compound, system, method, Ga-P bond length of the newly formed bond in the product [Å], C-In bond length of the newly formed bond in the product [Å]
bare InP(001)(2×4) mixed-dimer surface, "reaction Ga(CH3)3(g) → Ga(CH3)2* + CH3* (dissociative adsorption; Ga(CH3)2 goes to the P atom and CH3 to the In atom) at the two atoms of one dimer (bare In and bare P), A = 2.77 nm² per surface cell", r2SCAN+rVV10, 2.29, 2.18